Simulation summary

HSE gives NpAsS in P4/nmm, No. 129 a calculated band gap of 0.0 eV.